{"formula": "w-GaN:Lu with Lu at 33.3% of cation sites", "case": "(0001) thin film under +2% biaxial strain, one quasirandom Ga₃₂Lu₁₆N₄₈ supercell, monodomain state", "xc": "r2SCAN+rVV10", "remark": "this method missed its lab check", "out-of-plane d33,f of a substrate-clamped film [pm/V]": 11.65}
{"formula": "polar o-ZrO₂ with 6.25% of the cations replaced by Nd and 1.56% of the O sites left vacant as compensation", "case": "coherently strained (111) film, -2% biaxial, disorder represented by one Zr₃₀Nd₂O₆₃ quasirandom cell, single ferroelectric domain, 1-axis long, 3-axis parallel to the fluorite-referenced polarization", "xc": "r2SCAN+rVV10", "remark": "not checked against measurements; functionals disagree widely", "out-of-plane d33,f of a substrate-clamped film [pm/V]": -5.37}